Calculated properties

Compound	Space group	Case	Functional	Work function [eV]
L21 AlPd<sub>2</sub>Sc(110) surface	-	4.5 Å film	PBEsol	3.7
Au<sub>3</sub>Ti<sub>2</sub>(100) surface	P4/nmm	11.8 Å film	PBEsol	4.2
Fe2Pt2Pd5	C2/m	(010) surface, 7.6 Å film	PBEsol	5.0
Cr8Ru5	R-3m	(10-11) surface, 3.9 Å film	PBEsol	4.6